ωB97X-D3(BJ) run on gaseous PCl3⁻, doublet, anion of: phosphorus trichloride finished: shortest P-Cl distance (center to ligand) = 2.066 Å, longest P-Cl distance (center to ligand) = 2.352 Å, smallest Cl-P-Cl angle = 91 degrees, largest Cl-P-Cl angle = 177 degrees
ωB97X-D3(BJ) run on gaseous PCl2(NHMe)⁻, doublet, in loosely held pieces, anion of: dichloro(methylamino)phosphine finished: shortest P-Cl distance = 2.132 Å, P-N distance = 1.632 Å
PBE0-D3(BJ) run on gaseous PCl4 finished: shortest P-Cl distance (centre to ligand) = 2.015 Å, longest P-Cl distance (centre to ligand) = 2.143 Å, intrinsic atomic orbital charge on the central P = 0.95 e, Bader charge on the central P = 1.90 e
ωB97X-D3(BJ) run on gaseous PCl2(OiPr)⁺, doublet, cation of: dichloro(isopropoxy)phosphine finished: shortest P-Cl distance (center to ligand) = 1.948 Å, longest P-Cl distance (center to ligand) = 1.964 Å, P-O distance = 1.532 Å, Cl-P-Cl angle = 111 degrees, smallest Cl-P-O angle = 108 degrees, largest Cl-P-O angle = 113 degrees